At the BEEF-vdW on rescaled rev-vdW-DF2 geometries level, F diffusion away from the bulk at the Si-terminated CoSi2(111) surface (fluorine at 2.0 atoms/nm², resurfacing from the most favorable site at most 2.58 Å deep to the most favorable surface site) (remark: not checked against measurements; the thin clean slab is slightly more stable with its upper planes slid; the saddle leads to a state with a displaced host atom) shows an overall barrier (without zero-point energy) of 0.79 eV.
At the hybrid DFT (HSE06) level, interstitial fluorine in amorphous indium gallium zinc oxide (In:Ga:Zn = 5:1:3) (fluoride site in the -1 state, F bound to 3 In (2.16, 2.16, 2.40 Å), E_F at the CB edge, vs. ½F2) (remark: a learned potential made the glass; not checked against measurements; one site in one model; includes a lasting rearrangement of the glass) shows a formation energy (charge -1) of -2.57 eV.